First-principles data

When a sheet of CaCl2 (two layers, turned 180°, Cl over Cl) is calculated with optB88-vdW, the calculated band gap is 5.50 eV.